Calculations on alpha-anhydrous beryllium sulfate with DFT-r2SCAN yield an electron mass (in the ab plane) of 0.60 m_e and an electron mass (along c) of 0.61 m_e.
With DFT-r2SCAN, we obtain for the sodium lithium copper chloride NaLiCu₂Cl₄ (space group I4̄2m) an energy of formation of -1.28 eV/atom.
With DFT-r2SCAN, we obtain for Ba₃P₃O₁₀Br (space group P2₁2₁2₁) a calculated least direct gap of 5.94 eV.
Calculations on the gadolinium cobalt boride GdCoB₄ (space group Pbam) with DFT-r2SCAN yield a net moment of 0.00 μB/atom.